Computed values

C (#227), W on a lattice site, minimum-energy configuration at every charge state by r2SCAN meta-GGA => charge-state transition level (0/+1) referenced to the VBM 0.72 eV, ∂(ε(+1/0) − E_VBM)/∂P 1 meV/GPa, pressure coefficient of E_C − ε(+1/0) 4 meV/GPa
AlN(10-10) slab with a single H adsorbed on every top-layer N and a single NH2 on every top-layer Al, band of the C-H stretch of CH3 bonded to N (the 2nd highest in wavenumber of 3 such; 2 modes per cell) at the reacting site after the step N-H* + Hf(NEtMe)4 → N-Hf(NEtMe)3* + HNEtMe, A_cell = 0.9 nm² by DFT (PBEsol) (remark: the product may have lower forms) => harmonic band position averaged over modes with intensities as weights 2887 cm-1